First-principles data

ωB97M-V/SMD//B3LYP-D4 run on the second intermediate in the aqueous cleavage of the Zr-N bond of Zr(OH)3-NH2 (a cluster model of the oxidised surface of a nitride of Zr) by HF2⁻, 3 further explicit waters, etchant at 1 mol/L, a path on which the metal first binds the new group; at this point: with the bond whole and a new group other than water on the metal finished: Wiberg bond order between the central Zr and the leaving N = 0.30, IAO-derived charge of the zirconium center = 1.76 e, IAO atomic charge on the departing N atom = -0.81 e
ωB97M-V/SMD//B3LYP-D4 run on first transition state in the aqueous cleavage of the Zr-N bond of ZrF3-NHZr(OH)3 (a cluster model of the oxidised surface of a nitride of Zr) by HF, 3 further explicit waters, etchant at 1 mol/L, a path on which the metal first binds the new group; at this point: Zr-F forms finished: Wiberg bond order between the central Zr and the leaving N = 0.49, IAO-derived charge of the zirconium center = 1.89 e, IAO atomic charge on the departing N atom = -0.98 e, Wiberg index for the partially formed Zr-F bond = 0.08
ωB97M-V/SMD//B3LYP-D4 run on the first transition state in the aqueous cleavage of the Zr-N bond of Zr(OH)3-NH2 (a cluster model of the oxidised surface of a nitride of Zr) by HF with H3O⁺, 3 further explicit waters, etchant at 1 mol/L, its parts already together, a path on which the metal first binds the new group; at this point: Zr-F forms finished: Wiberg bond order between the central Zr and the leaving N = 0.42, IAO-derived charge of the zirconium center = 1.78 e, IAO atomic charge on the departing N atom = -0.79 e, Wiberg index for the partially formed Zr-F bond = 0.08
ωB97M-V/SMD//B3LYP-D4 run on the first transition state in the aqueous cleavage of the Zr-N bond of ZrF3-NHZr(OH)3 (a cluster model of the oxidised surface of a nitride of Zr) by HCl, 3 further explicit waters, etchant at 1 mol/L, its parts already together, a path on which the metal first binds the new group; at this point: Zr-Cl forms finished: Wiberg bond order between the central Zr and the leaving N = 0.45, IAO-derived charge of the zirconium center = 1.88 e, IAO atomic charge on the departing N atom = -0.97 e, Wiberg index for the partially formed Zr-Cl bond = 0.11